monolayer of In2Se3 based on the α-In2Se3 structure, at -4% biaxial strain, in a form with sixfold metals and the middle anion off-centre, on the polar form's lattice by DFT (LDA) (remark: not checked against measurements) -> ΔE relative to the polar phase -122.22 meV per 5-atom cell
In2S3 monolayer in the α-In2Se3 structural family, in a form with sixfold metals and the middle anion off-centre, on the polar form's lattice by DFT (PBEsol) (remark: not checked against measurements) -> ΔE relative to the polar phase -27.46 meV per 5-atom cell
single-layer α-In2Se3-structured In2SSe2 with atomic planes Se/In/S/In/Se from the bottom up, in a form that is polar, but stacked as AbBaC, on its own relaxed lattice by DFT (LDA) (remark: not checked against measurements) -> ΔE relative to the polar phase 11.56 meV per 5-atom cell
monolayer GaInSSe2 in the α-In2Se3 structure (bottom to top: Se-Ga-S-In-Se), polar form: fourfold metal down, structure: reversed, fourfold metal up, lattice of the polar form by DFT (PBEsol) (remark: not checked against measurements) -> ΔE relative to the polar phase 482.00 meV per 5-atom cell, electric potential of the vacuum above relative to the vacuum below 1.164 V
monolayer AlInSe2Te in the α-In2Se3 structure (bottom to top: Se-Al-Te-In-Se), polar form: fourfold metal down, structure: reversed, fourfold metal up, lattice of the polar form by DFT (LDA) (remark: not checked against measurements; the gap closes away from the polar form, so it's sensitive to the k-mesh; the polar form is unstable) -> ΔE relative to the polar phase -145.60 meV per 5-atom cell
single-layer α-In2Se3-structured In2Se2Te with atomic planes Se/In/Te/In/Se from the bottom up, in a form that is polar, but stacked as AbBaC, on the polar form's lattice by DFT (r2SCAN) (remark: not checked against measurements) -> ΔE relative to the polar phase 1.51 meV per 5-atom cell
single-layer α-In2Se3-structured Ga2S2Se with atomic planes S/Ga/Se/Ga/S from the bottom up, in a form that is polar, but stacked as AbBaC, on its own relaxed lattice by DFT (r2SCAN) (remark: not checked against measurements) -> ΔE relative to the polar phase -0.13 meV per 5-atom cell